Calculated properties

Compound  Theory  Remark  Hirshfeld charge on the Co in the product [e]
vapor-phase oxidative addition (OA) step CoH(PF3)3 + CH4 → CoH2(CH3)(PF3)3  ωB97X-D3(BJ)  the path may end in a higher isomer of the product  -0.20